Simulation summary

Formula  Symmetry  Theory  Result
K2CuOsO6  I4/mmm  r²SCAN+U  largest atomic moment 0.73 μB; magnetisation 0.00 T; lead of parallel spins over the best other order -34.6 meV per magnetic atom
silicon(IV) oxide  No. 122  r2SCAN meta-GGA  net moment 0.00 μB/atom
B2 Fe2 Y1  No. 139  r2SCAN meta-GGA  volume 11.9 Å³/atom
MgBeH4  I41/amd  r²SCAN+rVV10  energy of formation -0.18 eV/atom